HISS gives Cd substituting for Cu (next to 8 In and 2 Ni) in NiAgCu2In8 (C222) (1 in 6) a DOS near E_F (about ±0.4 eV) of 0.307 states/eV per atom. HSE06 gives a neutral Fe interstitial in Ba2Fe2OSe2F2 (I4/mmm) (36-atom cell) a DOS near E_F (about ±0.4 eV) of 0.043 states/eV per atom, a spin polarization around the Fermi energy of -99.95 %, a total magnetization of the cell of 34 μ_B and a largest single-site spin moment (m_max) of 3.450 μ_B. LDA predicts that Co2Ti2ZrSi3 (Cmcm, no. 63) has a DOS near E_F (about ±0.4 eV) of 0.789 states/eV per atom. HSE06 gives a neutral Zr self-interstitial (Zr_i) in Pd4Zr3Sb4 (P1, no. 1) (33-site supercell) a DOS near E_F (about ±0.4 eV) of 0.337 states/eV per atom. vdW-DF gives a substitutional As impurity at the Ru site (As_Ru) in Al3Ru2 (I4/mmm, no. 139) (doped with 25% arsenic) a DOS near E_F (about ±0.4 eV) of 0.259 states/eV per atom. LDA predicts that ZnIrMg4 (I4/mcm, no. 140) has a DOS near E_F (about ±0.4 eV) of 0.411 states/eV per atom. PBEsol gives In substituting for Sn (next to 1 Ag and 5 Sb) in AgSn5Sb4 (Fmmm) (1 in 15) a DOS near E_F (about ±0.4 eV) of 0.482 states/eV per atom. PBEsol gives a substitutional Mo impurity at the W site (Mo_W) in AlCo2W (P4/mmm, no. 123) (on 1 of 8 sublattice sites) a DOS near E_F (about ±0.4 eV) of 0.575 states/eV per atom. r2SCAN predicts that a substitutional Ga impurity at the Al site (Ga_Al) in AlPdPt2 (Fmmm, no. 69) (on 1 of 8 sublattice sites) has a DOS near E_F (about ±0.4 eV) of 0.528 states/eV per atom. PBEsol predicts that a substitutional Re impurity at the Mn site (Re_Mn) in Ni5Fe2Mn (C2/m, no. 12) (on 1 of 4 sublattice sites) has a DOS near E_F (about ±0.4 eV) of 1.087 states/eV per atom, a spin polarization around the Fermi energy of -20.58 %, a total magnetization of the cell of 38.75 μ_B and a largest single-site spin moment (m_max) of 2.679 μ_B. HSE06 gives Pd5Au6 (C2/m) a DOS near E_F (about ±0.4 eV) of 0.400 states/eV per atom. HSE03 gives a neutral Ni-on-Cu antisite (next to 4 Al and 8 Cu) in NiCu5Al2 (P4/mmm) (32-atom cell) a DOS near E_F (about ±0.4 eV) of 0.300 states/eV per atom.